Calculated properties

C4La3Ni (C2/m) by r²SCAN → Re ε_r at 633 nm wavelength -4.5, imaginary permittivity ε″ at 633 nm 9.8
DyPt2Si2 (P4/nmm) by r²SCAN → Re ε_r at 633 nm wavelength -2.4, imaginary permittivity ε″ at 633 nm 11